formula, theory, remark, result
the reaction CH2C(O)CHC(CH2)O* + O* → CH2C(O)CHC(CH)O* + OH* on Pt(111), optB88-vdW//rev-vdW-DF2, the same calculation in rev-vdW-DF2 missed its lab check, "E_TS − E_IS, with the reactants adsorbed separately as the initial state 1.67 eV"
metathesis reaction Ga(C2H5)3(g) + SiH3N(CH3)2(g) → Ga(N(CH3)2)(C2H5)2(g) + SiH3CH2CH3(g), transition-state theory with Eckart tunneling on r²SCAN-D4//ωB97X-D3(BJ), not checked against measurements, base-10 logarithm of the limiting high-pressure rate constant k_∞ in cm³ molecule⁻¹ s⁻¹ at 100 °C -24.0; base-10 logarithm of the limiting high-pressure rate constant k_∞ in cm³ molecule⁻¹ s⁻¹ at 200 °C -22.5; base-10 logarithm of the limiting high-pressure rate constant k_∞ in cm³ molecule⁻¹ s⁻¹ at 300 °C -21.4; base-10 logarithm of the limiting high-pressure rate constant k_∞ in cm³ molecule⁻¹ s⁻¹ at 400 °C -20.7